Simulation summary

| Formula | Symmetry | Case | Theory | Remark | Result | measured |
|---|---|---|---|---|---|---|
| Hf₈C₃N₃S₂ | P3̄m1, No. 164 | neutral v_C (site 1 of 2), relative to the pure elements, supercell of 48 atoms | DFT (PBEsol) | doubtful | defect formation energy 1.31 eV | - |
| Mo2S2SeTe | Pm | - | r2SCAN+D3(BJ) | - | lattice constant a 5.675 Å; b-axis lattice constant 3.295 Å; c-axis length 6.907 Å; calculated density 6.238 g/cm³; mean NN distance 2.471 Å; average distance d_avg from Mo to the 6 nearest atoms 2.513 Å | - |
| PdSe₂ (palladium diselenide) | - | (112̄0) thin film, approximately 8 Å thick | HISS | - | vacuum work function 5.01 eV | - |
| CdHg₆ZnSe₈ | P4̄2m, No. 111 | neutral v_Hg (site 3 of 3), relative to the pure elements, supercell of 32 atoms | HSE06 hybrid DFT | doubtful: it includes the strain energy of another functional's geometry | defect formation energy 2.94 eV | - |
| A15 Mo3Sn | Pm-3n | - | DFT-LDA | - | density of electronic states g(E) within roughly 0.4 eV on either side of the Fermi level 0.565 states/eV per atom | - |
| BaRh₂In(101̄0) slab | P6₃/mmc, No. 194 | slab thickness = 8.0 Å | optB88-vdW | - | density of electronic states g(E) within roughly 0.2 eV on either side of the Fermi level 0.943 states/eV per atom | - |
| Zr₄C₃P | P6₃/mmc, No. 194 | Sc_Zr (6-fold site), 1-in-24 replacement | r2SCAN meta-GGA | - | density of electronic states g(E) within roughly 0.4 eV on either side of the Fermi level 0.192 states/eV per atom | - |
| PtCd₂Ag₂ | Cm, No. 8 | - | DFT (PBEsol) | - | formation enthalpy -0.14 eV/atom | - |
| monoclinic indium vanadate | C2/m, No. 12 | Ge_V (site 1 of 2), 1-in-4 replacement | PBEsol+SOC | - | total magnetic moment per cell 0.999 μB; largest local magnetic moment (spin contribution) 0.327 μB; magnitude of the largest atomic orbital magnetic moment 0.004 μB | - |
| rock salt scandium phosphide | Fm3̄m, No. 225 | neutral v_Sc, 32 atoms per supercell | DFT (PBEsol) | - | density of electronic states g(E) within roughly 0.4 eV on either side of the Fermi level 0.249 states/eV per atom | - |
| Ca2PbI6 | P-31m | - | DFT-LDA | - | bulk modulus B 19 GPa | - |
| HfIrCuAl(110) slab | F4̄3m, No. 216 | slab thickness = 8.8 Å | r2SCAN meta-GGA | - | mean NN distance 2.611 Å; film thickness measured between the outermost atomic centers 6.845 Å; closest atom–atom distance 2.557 Å | - |
| V₂O₅ (vanadium pentoxide) | P2₁/c, No. 14 | N_O (site 3 of 3), 10% N substitution | r2SCAN0 | doubtful | calculated widest gap in the density of states around EF 3.033 eV | undoped V2O5 (Pmmn): band gap 2.34 eV |
| ZrIn₆ | Fm3̄m, No. 225 | neutral v_In, indium-rich, 28 atoms/cell | PET-OMAD-S (machine-learned potential) | - | defect formation energy 0.59 eV | - |
| GaAlAsSb | Cm, No. 8 | Mg_Ga (site 1 of 3), 1-in-9 replacement | r2SCAN meta-GGA | - | lattice constant a 18.33 Å; b-axis lattice constant 4.184 Å; c-axis length 8.364 Å; average distance from the dopant site to its 4 nearest neighbors 2.669 Å; atomic volume change ΔΩ/Ω0 0.747 % | - |
| AcCN₂F | P2₁/m, No. 11 | - | SevenNet-0 (machine-learned potential) | - | cell volume per atom 15.2 Å^3/atom | - |
| Zn₅Cd₃Hg₂Se₂Te₈ | Pm, No. 6 | - | Stillinger-Weber (force field) | - | Voigt–Reuss–Hill shear modulus 20.82 GPa; VRH Young's modulus 54.97 GPa; highest phonon frequency at q = 0 for the cell used in the calculation 291.5 cm⁻¹; mixing enthalpy with respect to R3m Cd₄HgSeTe₄ and R3m Zn₄HgSeTe₄ 1.937 meV atom⁻¹; Poisson's ratio from the Hill-averaged bulk and shear moduli 0.321; vL (polycrystal) 3.547 km s⁻¹ | - |
| SrRuGa(101) slab | P4/nmm, No. 129 | slab thickness = 7.5 Å | HSE06 hybrid DFT | - | vacuum work function 3.57 eV | - |
| BaIn₂Te₄(101) slab | P4/nbm, No. 125 | slab thickness = 8.1 Å | DFT (PBEsol) | - | γ_surf 0.44 J m-2 | - |
| AuAg₃(010) slab | C2/m, No. 12 | slab thickness = 5.7 Å | DFT (PBEsol) | - | density of electronic states g(E) within roughly 0.2 eV on either side of the Fermi level 0.328 states/eV per atom | - |
| Y₂AuZn₇ | P4̄m2, No. 115 | - | SG4 | - | density of electronic states g(E) within roughly 0.4 eV on either side of the Fermi level 0.529 states/eV per atom | - |
| FeNi₆ | R3̄, No. 148 | - | DFT (PBEsol) | without LO-TO splitting | highest-frequency Γ mode without LO–TO splitting 286 cm⁻¹ | - |
| WSeS (tungsten sulfoselenide) | Cm, No. 8 | - | GFN1-xTB (tight binding) | doubtful: it relaxed to a cell whose proportions differ from the given one's by over 8% | cell volume per atom 17.8 Å^3/atom | - |
| Ti2Ga3 | P4/m | (110) surface, 17.6 Å film | DFT (PBEsol) | - | density of electronic states g(E) within roughly 0.2 eV on either side of the Fermi level 0.691 states/eV per atom | - |
| In₄GaN₅(100) slab | Imm2, No. 44 | slab thickness = 6.9 Å | r2SCAN+SOC | - | γ_surf 1.53 J m-2 | - |
| Nb₂WCrC₂ | P4mm, No. 99 | neutral v_C (next to 1 Cr and 5 Nb), relative to the pure elements, supercell of 24 atoms | DFT (PBEsol) | - | defect formation energy 1.26 eV | - |
| Ba3MgGe2 | Ibam | (010) surface, 15.3 Å film | DFT-LDA | - | calculated energy band gap 0.15 eV | - |
| C14 Mg₂Lu | P6₃/mmc, No. 194 | - | PET-OMAD-S (machine-learned potential) | - | elastic stiffness constant C44 20.35 GPa; Poisson's ratio from the Hill-averaged bulk and shear moduli 0.281; vL (polycrystal) 3.893 km s⁻¹; isotropic aggregate VS 2.149 km s⁻¹; Debye temperature ΘD from the average sound velocity 247.6 K | - |
| CaLaN₄ | C2, No. 5 | neutral La_Ca, relative to the pure elements, supercell of 24 atoms | PET-OMat-S (machine-learned potential) | - | defect formation energy -1.14 eV | - |
| WZ gallium arsenide | - | Rh_Ga, 1-in-24 replacement | HSE06 hybrid DFT | - | substitutional energy 1.67 eV | - |
| TaV₂Rh₃Ni₆ | C2/m, No. 12 | - | DFT-LDA | doubtful: it includes the strain energy of another functional's geometry | formation enthalpy -0.34 eV/atom | - |
| LaIr₂Al₃ | P6/mmm, No. 191 | - | optB88-vdW | - | density of electronic states g(E) within roughly 0.4 eV on either side of the Fermi level 0.586 states/eV per atom | - |